Compound; Case; Functional; Remark; Result
Mo self-diffusion in bulk bcc Mo; -; r²SCAN; this method missed its lab check; "migration barrier of the Mo vacancy 1.35 eV; migration barrier of the Mo self-interstitial 0.04 eV"
Mo self-diffusion along the coincidence interface of Mo(001) with TiN(001); matched at 8:9 surface cells, rotated by 45°, TiN strained by -0.7% and -0.7%; GGA-PBEsol; "the same calculation in r2SCAN missed its lab check; an idealized interface"; "migration barrier of the Mo vacancy (along [010]) 1.71 eV; migration barrier of the Mo vacancy (along [-100]) 1.71 eV; migration barrier of the Mo self-interstitial (along [010]) 0.70 eV; migration barrier of the Mo self-interstitial (along [-100]) 0.70 eV"
Mo self-diffusion along the coincidence interface of Mo(110) with Ru(0001); 15:16 interface supercell, azimuthal rotation 24.7°, misfit strain of 3% and 0.9% taken up by Ru; RPBE; "the same calculation in r2SCAN missed its lab check; an idealized interface"; "migration barrier of the Mo vacancy (along [-111]) 1.19 eV; migration barrier of the Mo vacancy (along [1-12]) 1.19 eV"